{"formula": "La2NiZn3", "sg": "#25", "xc": "DFT (r2SCAN)", "ΔHf [eV/atom]": -0.35}
{"formula": "Na2S4O6·2H2O", "sg": "#5", "xc": "r2SCAN shifted to the HSE06 gap", "589 nm refractive index for polarization 51° off the c-axis": 1.64, "index of refraction along b at a wavelength of 589 nm": 1.66, "n(589 nm) at 35° from the a axis": 1.81}